Calculated properties

Within DFT (PBE), MgSr (Pm-3m) is found to have a bulk modulus B of 20 GPa. half-Heusler GdNiSb was studied in PET-OMat-S (machine-learned potential), where its bulk modulus B equals 86 GPa. rhombohedral CsGeI3 was studied in PET-OMAD-S (machine-learned potential), where its bulk modulus B equals 13 GPa. Sn3Si5 (P3m1) was studied in PET-OMAD-S (machine-learned potential), where its bulk modulus B equals 63 GPa. Within DFT (PBE), CMo (Fm-3m) (same cell size and shape as VC) is found to have a bulk modulus B of 607 GPa. PbSi2 (P3m1) (on the lattice of SnSi2) was studied in PET-OMat-S (machine-learned potential), where its bulk modulus B equals 67 GPa. Within SevenNet-0+D3(BJ) (machine-learned potential), In2GaAlSb4 (R3m) is found to have a bulk modulus B of 45 GPa. Within PET-OMat-S (machine-learned potential), Al3CoNiPt (P4mm) is found to have a bulk modulus B of 171 GPa.